Within r2SCAN+rVV10, the (010) surface of Ge₂Sb₂SeTe₄ (space group Cm, no. 8) (8.9 Å film) is found to have an ionization energy of 4.85 eV.
Within DFT-HSE06, the point defect Al_Cr in A15 Cr₃Ge (1 in 24) is found to have an electronic DOS in a window of about ±0.4 eV centered on the Fermi energy of 0.490 states/eV per atom.
The point defect Te_Sb (site 2 of 2) in a sheet of InSbSe (1 in 12) was studied in r2SCAN+rVV10 (remark: doubtful), where its WF equals 3.77 eV.
CdHgTe₄Zn₂ (space group I-4, no. 82) was studied in SCAN+rVV10, where its theoretical energy gap equals 0.74 eV.
Within MEAM (force field), the (100) surface of Cu₄Ni₃ (space group C2/m, no. 12) (10.8 Å film) is found to have a surface energy per unit area of 1.68 J m⁻².
Within SevenNet-0 (machine-learned potential), As₂FeNb₆ (space group P-62m, no. 189) (remark: without LO-TO splitting) is found to have a maximum zone-center phonon frequency (no LO-TO splitting) of 225 cm-1.
Within DFT-HSE06, SeSn₄Te₃ (space group Cmmm, no. 65) is found to have a theoretical E_gap (HOMO-LUMO) of 0.034 eV.
Sn5Ge3O8 (space group Pmm2) was studied in TM (remark: doubtful: the gap is so narrow that the bands may be inverted), where its electron effective mass equals 0.23 mₑ.
Within PET-OMAD-S (machine-learned potential), the point defect Cd_Ag in chalcopyrite AgInS₂ (1 in 8) is found to have a ΔE_sub of -0.40 eV.
GeLaNi (space group P6₃/mmc, no. 194) was studied in DFT (LDA), where its electronic DOS in a window of about ±0.4 eV centered on the Fermi energy equals 0.886 states/eV per atom.
Within DFT-HSE06, the neutral point defect V_Ti (site 6 of 7) in Ge₃Si₅Ti₇W (space group Pm, no. 6) (32-atom cell) is found to have an electronic DOS in a window of about ±0.4 eV centered on the Fermi energy of 0.429 states/eV per atom.
The (11-20) surface of As₃GaIn₃P (space group P3m1, no. 156) (6.3 Å film) was studied in HISS, where its electron affinity χ equals 4.09 eV.